DFT results

Q: What does r2SCAN+U and HSE06 give for Ti4Y3CaO12 [P1]?
A: The ε∞ is 4.95, the ionic dielectric constant is 18.2, the optical refractive index is 2.23, the birefringence is 0.069, the electronic zero-frequency reflectivity R(0) is 0.144 and the electronic polarisability is 31.4 Å³ per formula unit.

Q: What does HSE06 give for Na3CrCl6 [P-31c]?
A: The ε∞ is 2.67, the optical refractive index is 1.63, the birefringence is 0.017, the electronic zero-frequency reflectivity R(0) is 0.058 and the electronic polarisability is 20.6 Å³ per formula unit.

Task: estimate the HSE06 result for SrSF [Cmce].
Answer: ε∞ 3.50, optical refractive index 1.87, birefringence 0.267, electronic zero-frequency reflectivity R(0) 0.092 and electronic polarisability 6.54 Å³ per formula unit

Q: What does r2SCAN+U and HSE06 give for RbFe3Se2O14H6 [R-3m]?
A: The ε∞ is 3.22, the ionic dielectric constant is 4.66, the optical refractive index is 1.80, the birefringence is 0.072, the electronic zero-frequency reflectivity R(0) is 0.081 and the electronic polarisability is 29.2 Å³ per formula unit.